Simulation summary

interface of Si₁₋ₓGeₓ (x = 0.875) with Si on Ge(001)
functional: HSE06 with spin–orbit coupling
E_c(Si) - E_c(Si₀.₁₂₅Ge₀.₈₇₅): -0.789 eV
E_v(Si₀.₁₂₅Ge₀.₈₇₅) - E_v(Si): 0.446 eV
calculated bandgap of Si₀.₁₂₅Ge₀.₈₇₅: 0.811 eV
calculated bandgap of Si: 0.469 eV

LaRu₂ (110) grown on La₂Zr₂O₇ (110)
functional: r²SCAN+rVV10
d_min (film–substrate): 2.07 Å
interface dipole: 1.08 eV

Pt (111) grown on AgCd₂GaS₄ (100)
functional: r²SCAN+rVV10
remark: this method failed a lab check: work of separation
interface separation energy: 1.44 J/m^2

CaSe (100) grown on CaAgP (101̄0)
functional: r²SCAN+rVV10
interface separation energy: 0.930 J/m^2
d_min (film–substrate): 2.78 Å
interface dipole: -0.878 eV